With r²SCAN+U, we obtain for MnFe3Sn2P6O24 [R3, no. 146] a number of 5p electrons per tin atom in filled states of 0.9, an occupied Sn 5p band centre relative to the VBM of -7.90 eV, a number of 3p electrons per phosphorus atom in filled states of 1.0, an occupied P 3p band centre relative to the VBM of -7.16 eV, a number of 2p electrons per oxygen atom in filled states of 5.0 and an occupied O 2p band centre relative to the VBM of -5.00 eV.